DFT results

compound; space group; method; result
ordered MgSn₀.₅Si₀.₅N₂; P2₁, monoclinic; DFT-r2SCAN; maximum phonon frequency at Γ (simulation cell) 871.8 1/cm
germanium dioxide; P6₃/mmc, hexagonal; DFT-PBEsol; maximum phonon frequency at Γ (simulation cell) 1086 1/cm
Hf₂PbCaO₆; Pmm2, orthorhombic; SevenNet-0+D3(BJ) (machine-learned potential); maximum phonon frequency at Γ (simulation cell) 776.0 1/cm
ordered Mg₀.₅Zn₀.₅O; P4/mmm, tetragonal; rigid-ion Morse (force field); "maximum phonon frequency at Γ (simulation cell) 661.4 1/cm; ΔE_mix vs. Fm3̄m MgO and Fm3̄m ZnO 3.407 meV atom⁻¹"
ordered Sn₀.₅Si₀.₅; P6₃mc, hexagonal; GFN1-xTB (tight binding); "maximum phonon frequency at Γ (simulation cell) 361.9 1/cm; mixing energy relative to Si and Sn in the P63/mmc structure 220.0 meV atom⁻¹"
ordered SrHf₀.₅Zr₀.₅O₃; I4/m, tetragonal; DFT-PBE; maximum phonon frequency at Γ (simulation cell) 787.4 1/cm
ordered LiTa₀.₅Nb₀.₅O₃; R3, rhombohedral; DFT-PBEsol; "maximum phonon frequency at Γ (simulation cell) 889.0 1/cm; ΔE_mix vs. R3c LiNbO₃ and R3c LiTaO₃ 1.648 meV atom⁻¹"
ordered Mg₀.₂₅Zn₀.₇₅O; Pm3̄m, cubic; DFT-r2SCAN; "maximum phonon frequency at Γ (simulation cell) 492.3 1/cm; ΔE_mix vs. Fm3̄m ZnO and Fm3̄m MgO -3.526 meV atom⁻¹"
In₃YN₄; Pm3̄m, cubic; DFT-r2SCAN; "maximum phonon frequency at Γ (simulation cell) 497.9 1/cm; ΔE_mix vs. Fm3̄m YN and Fm3̄m InN 31.95 meV atom⁻¹"
ordered ZnSe₀.₅S₀.₅; P4̄m2, tetragonal; rev-vdW-DF2; "maximum phonon frequency at Γ (simulation cell) 292.7 1/cm; ΔE_mix vs. F4̄3m ZnS and F4̄3m ZnSe 11.80 meV atom⁻¹"
ordered Hf₀.₅Zr₂.₅N₄; I4̄, tetragonal; DFT-PBEsol; "maximum phonon frequency at Γ (simulation cell) 769.1 1/cm; ΔE_mix vs. I4̄3d Hf₃N₄ and I4̄3d Zr₃N₄ 0.282 meV atom⁻¹"
Ag₃CuCl₄; P4̄3m, cubic; GFN1-xTB (tight binding); "maximum phonon frequency at Γ (simulation cell) 246.0 1/cm; ΔE_mix vs. F4̄3m CuCl and F4̄3m AgCl -8.449 meV atom⁻¹"